Calculations on Ti2In2N in R-3m with PBEsol yield a B0 of 113 GPa. Calculations on In₂O₂Sr₂Te₃ in C2/m with SevenNet-l3i5 (machine-learned potential) yield a B0 of 32 GPa.